## SiH3(NEt2) adsorbed on bare Ge(100), with buckled dimers (p(2×2)), molecular adsorption, coverage 0.78 nm⁻²
r2SCAN+rVV10 results
closest bonding distance of adsorbate N to surface Ge: 2.14 angstrom
largest Δd(Si-N) on adsorption: 0.109 angstrom
largest Δd(C-N) on adsorption: 0.040 angstrom
largest Δd(Si-H) on adsorption: -0.016 angstrom